crystal & system & method & remark & stable charge state at the VBM of GaN [e] & favored charge state under n-type-limit conditions, E$_F$ = E$_C$ of GaN [e] \\
\hline
a Ga dangling bond (backed by three N) with Ge in place of the Ga near the interface of Si3N4 on the polar faces of GaN & 0.6 Å into the GaN from interface 1, the Ga face, (0001), of GaN against Si3N4 & HISS & one site in one model; shallow levels aren't counted & 2 & 0.00 \\